Within PBEsol, Co2Ni3Al3 in Amm2 (at 5 GPa) is found to have a d_max from Ni to its first coordination shell of 2.921 Å and a volumetric strain of -2.458 %. Within r2SCAN, Al3NiLuLa2Ge2 in Amm2 (+3% [010] uniaxial strain) is found to have a d_max from Ni to its first coordination shell of 3.037 Å and an average transverse strain of -0.931 %. Zr3NiO in Cmcm (+0.75% biaxial strain in the (010) plane) was studied in r2SCAN, where its d_max from Ni to its first coordination shell equals 2.661 Å and its out-of-plane strain ε⊥ for the (010) orientation equals -0.603 %. Within r2SCAN, NiZr3Ge2Si2 in Pmm2 (at 10 GPa) is found to have a d_max from Ni to its first coordination shell of 2.474 Å and a volumetric strain of -6.798 %. Ni6PdIr2Fe3 in Pmm2 (ε_biax = +1.2% in the (001) plane) was studied in PBEsol, where its d_max from Ni to its first coordination shell equals 2.627 Å and its out-of-plane strain ε⊥ for the (001) orientation equals -1.361 %. Within PBEsol, Co2Pt2Ni in Imm2 (-1.5% biaxial strain in the (001) plane) is found to have a d_max from Ni to its first coordination shell of 3.025 Å and an out-of-plane strain ε⊥ for the (001) orientation of 1.723 %. Ta2NiSe6 in C2/m (at 2 GPa) was studied in r2SCAN+rVV10, where its d_max from Ni to its first coordination shell equals 2.322 Å and its volumetric strain equals -4.758 %. Ni4Ti3Ge4 in Immm (at 9 GPa) was studied in r2SCAN, where its d_max from Ni to its first coordination shell equals 2.729 Å and its volumetric strain equals -4.666 %.